First-principles data

Task: estimate the r2SCAN ΔSCF on r2SCAN+rVV10 geometries result for a surface Ta atom (bonded to H and 5 N; 0.5 Å below the adsorbate-free surface's top heavy atom) beside reacted HF (split into F (on Ta) and H (on Ta)) on bare cubic TaN(100), distorted (coverage 0.65 per nm²) (remark: its lab check passed, but had no case like this; the thin slab distorts; the surface is metastable, as it has a lower form; the slab is probably too thin, so it may be 0.4 eV off; other products may be lower).
Answer: Ta 4f7/2 BE shift from the substrate signal -0.24 eV, initial-state term of ΔE$_{B}$(Ta 4f7/2) relative to the substrate line -0.38 eV and Ta 4f7/2 XPS shift due to final-state effects, measured from the substrate's own peak 0.14 eV